DFT results

Formula & Space group & Method & Site magnetic moment (max.) [μB] & Saturation magnetization [T] & E(lowest non-FM order) − E(FM) [meV per magnetic atom] \\
\hline
Ca1 F6 Mn2 & P4_2/mnm & r²SCAN+U & 4.27 & 0.00 & -11 \\